CsScAu2Sb2 (P6_3/mmc), (0001) face / r²SCAN / surface formation energy: 0.32 J m-2
TiWFe4BeSi (I41md), (101) surface, no spin / r²SCAN (remark: may be polar) / surface formation energy: 3.42 J m-2
Ta9Sn3N4 (P6_3/mcm), (0001) face / PBEsol / surface formation energy: 0.16 J m-2
MgAl3SnN5 (I-4), (100) surface / r²SCAN / surface formation energy: 2.76 J m-2
CsNaMoO4 (F-43m), (111) surface / r²SCAN+rVV10 (remark: perhaps lowered by a distortion) / surface formation energy: 0.26 J m-2
stannite Cu2BeSnS4, (110) face / r²SCAN (remark: may be polar) / surface formation energy: 0.55 J m-2
BeMoO4 (I-4), (123) face / r²SCAN+rVV10 (remark: may be polar) / surface formation energy: 0.58 J m-2
ZrCrSi (P4/nmm), (110) face / r²SCAN / surface formation energy: 1.92 J m-2